Ag2CuSbTe4 [I-42m], (001) surface
functional: r²SCAN+rVV10
remark: perhaps lowered by a distortion
surface formation energy: 0.32 J m-2

CeRuAl [Pnma], (114)-oriented surface
functional: r²SCAN
surface formation energy: 1.16 J m-2

antiperovskite Sc3AlC [Pm-3m], (210)-oriented surface
functional: r²SCAN+rVV10
surface formation energy: 2.13 J m-2

ordered Mg0.5Zn0.5S [Pna21], (210)-oriented surface
functional: r²SCAN
surface formation energy: 0.56 J m-2

PbThN [P4/nmm], (001) surface
functional: r²SCAN
surface formation energy: 0.94 J m-2

ScZr2Sb [P42/mmc], (211)-oriented surface
functional: r²SCAN+rVV10
surface formation energy: 1.45 J m-2

RbAu3Ga2 [Pnma], (210) surface
functional: r²SCAN
surface formation energy: 0.58 J m-2

ThRuSi3 [I4mm], (103)-oriented surface
functional: r²SCAN
surface formation energy: 1.73 J m-2

Hf5CoSb2 [I4/mcm], (210) surface
functional: r²SCAN
surface formation energy: 1.50 J m-2

Y2CoGa8 [P4/mmm], (112) surface, no spin
functional: r²SCAN
surface formation energy: 1.10 J m-2

CsLi2P [Pmmn], (001)-oriented surface
functional: r²SCAN
surface formation energy: 0.28 J m-2

LiSCN [Pnma], (011)-oriented surface
functional: r²SCAN
surface formation energy: 0.09 J m-2

BiSb15Br48 [Cm], (010)-oriented surface
functional: r²SCAN+rVV10
surface formation energy: 0.20 J m-2

Pt2Au13 [P-1], (03-1)-oriented surface
functional: r²SCAN
surface formation energy: 0.97 J m-2

Sc2TiPt3 [Immm], (114)-oriented surface
functional: r²SCAN
surface formation energy: 1.68 J m-2

La3Pd4Zn4 [Immm], (114)-oriented surface
functional: r²SCAN
surface formation energy: 1.02 J m-2